Simulation summary

We ran DFT (r2SCAN) on YScV2Ge2 (P4/nmm, No. 129) and found that its magnetic moment is 0.00 μB/atom.

We ran DFT (r2SCAN) on Sr2Sc2O5 (Pnma, No. 62) and found that its volume is 14.4 Å³/atom.

When Sb2SiTe5 (P-3, No. 147) is calculated with r2SCAN+rVV10, the volume is 32.4 Å³/atom.

When TiTcO4 (I41md, No. 109) is calculated with DFT (r2SCAN), the density is 5.40 g/cm³, the energy above competing phases is 10 meV/atom and the cohesive energy is 6.19 eV/atom.